Computed values

crystal; case; functional; remark; BE of occupied level 20 (levels counted from the highest, degeneracies grouped) [eV]; BE of occupied level 21 (levels counted from the highest, degeneracies grouped) [eV]; BE of occupied level 22 (levels counted from the highest, degeneracies grouped) [eV]; BE of occupied level 23 (levels counted from the highest, degeneracies grouped) [eV]
gaseous As(NMe2)3; name: tris(dimethylamino)arsine; G0W0@ωB97X-D3(BJ)//ωB97X-D3(BJ); not checked against measurements; 21.5; 22.7; 27.2; 28.0